Calculated properties

Calculations on neutral antisite Ir on the Mo sublattice (IrMo) in hexagonal MoIr (No. 187) (36-atom host supercell) with DFT (PBEsol) yield a DOS within ~0.4 eV of E$_{F}$ of 0.760 states/eV per atom.
With DFT-LDA, we obtain for P on the S site (PS) (next to 2 Cd, 1 Co and 1 Sb) in monoclinic CoCdSb$_{2}$S$_{2}$ (No. 6) (1-in-8 replacement) a DOS within ~0.4 eV of E$_{F}$ of 0.406 states/eV per atom.
With DFT-LDA, we obtain for Ge substituting for Al (next to 6 Al, 2 Cu, 2 Mo and 2 W) in WMoCuAl5 (P4/mmm) (20% Ge) (remark: doubtful) a DOS within ~0.4 eV of E$_{F}$ of 0.395 states/eV per atom.
Calculations on orthorhombic Si$_{2}$C (No. 20) with BLYP yield a DOS within ~0.4 eV of E$_{F}$ of 0.052 states/eV per atom.
Calculations on Ni6Cd2HgPb3 (P-6m2) with DFT (PBE) yield a DOS within ~0.4 eV of E$_{F}$ of 0.575 states/eV per atom and a mixing enthalpy with respect to P$\bar{6}$m2 Ni$_{2}$CdPb and P$\bar{6}$m2 Ni$_{2}$HgPb of 1.381 meV per atom.
With DFT-LDA, we obtain for O substituting for C in Hf2InC MAX phase (P63/mmc) (1 in 8) a DOS within ~0.4 eV of E$_{F}$ of 0.279 states/eV per atom.
Calculations on a neutral vacant Ta site (VTa) in orthorhombic ordered TaSi$_{0.5}$Ge$_{0.5}$ (No. 44) (32-atom host supercell) with vdW-DF-C09 yield a DOS within ~0.4 eV of E$_{F}$ of 0.492 states/eV per atom.
Calculations on antiperovskite Sm$_{3}$InN with PW91 yield a DOS within ~0.4 eV of E$_{F}$ of 1.979 states/eV per atom, a spin polarization near the Fermi level of 61.47 % and a maximum local spin moment of 5.896 μB.
With DFT (PBE), we obtain for neutral antisite Al on the Si sublattice (AlSi) in trigonal SrAl$_{2}$Si$_{2}$ (No. 164) (30-atom host supercell) a DOS within ~0.4 eV of E$_{F}$ of 0.208 states/eV per atom.
With DFT-LDA, we obtain for tetragonal V$_{2}$H (No. 141) a DOS within ~0.4 eV of E$_{F}$ of 0.692 states/eV per atom.
Calculations on a neutral Si-on-Co antisite in Co2NiSi6 (I4/mmm) (45-atom cell) with DFT-LDA yield a DOS within ~0.4 eV of E$_{F}$ of 0.233 states/eV per atom.
Calculations on TiV3O8 (C2/m) with DFT (PBEsol) yield a DOS within ~0.4 eV of E$_{F}$ of 0.504 states/eV per atom, a spin polarization near the Fermi level of 78.86 % and a maximum local spin moment of 0.769 μB.
Calculations on WVS2Se2 (P3m1) with LDA (VWN) yield a DOS within ~0.4 eV of E$_{F}$ of 0.436 states/eV per atom.
With rev-vdW-DF2, we obtain for a neutral S-on-Se antisite (site 2 of 3) in ZrPtSSe3 (P3m1) (24-atom cell) a DOS within ~0.4 eV of E$_{F}$ of 0.145 states/eV per atom.
Calculations on Sb on the Ge site (SbGe) (6-fold site) in orthorhombic PtNi$_{3}$Ge$_{2}$Si$_{2}$ (No. 38) (dopant: Sb, 25%) with DFT (PBE) yield a DOS within ~0.4 eV of E$_{F}$ of 0.386 states/eV per atom.
Calculations on a neutral Ta vacancy in TaNb3P4 (Pm) (32-atom cell) with DFT (r2SCAN) yield a DOS within ~0.4 eV of E$_{F}$ of 0.544 states/eV per atom.